First-principles data

[HSE06] beta-silicon nitride, Ag substitutional on Si, charge state 0, total spin 3/2, point group approx. Cs: summed spin population Σρ(Ag) = 0.72 electrons, summed spin population Σρ(N) = 2.21 electrons, summed spin population Σρ(Si) = 0.07 electrons
[DD-PBE0 on HSE06 geometries] ZnO (zinc oxide), complex formed by an Ag substitutional on Zn and an Al substitutional on Zn, +1 charge state, S = 1/2, symmetry close to C1: summed spin population Σρ(Ag) = 0.42 electrons, summed spin population Σρ(Al) = 0.00 electrons, summed spin population Σρ(O) = 0.56 electrons, summed spin population Σρ(Zn) = 0.02 electrons
[DD-PBE0 on HSE06 geometries] 4H-silicon carbide, Ag interstitial, 4H phase, 0 charge state, spin-1/2 state, near-Cs symmetry (remark: this charge is never the stable one): summed spin population Σρ(Ag) = 0.02 electrons, summed spin population Σρ(C) = 0.40 electrons, summed spin population Σρ(Si) = 0.58 electrons